Calculated properties

Formula	System	Theory	Remark	net Rh growth per cycle at 200 °C [atoms/nm²]	net Rh growth per cycle at 300 °C [atoms/nm²]	net Rh growth per cycle at 400 °C [atoms/nm²]
thermal ALD of Rh on the Rh(111) surface from alternating pulses of [RhCl(PF3)2]2 and (CH3)2NNH2	doses: 10 Pa for 2 s then 100 Pa for 10 s, with 5 s purges	a mean-field microkinetic model on optB88-vdW//rev-vdW-DF2 (worse than guessing on published processes)	this model missed its lab check; self-limited growth, with solid C favoured	4.3	5.6	6.3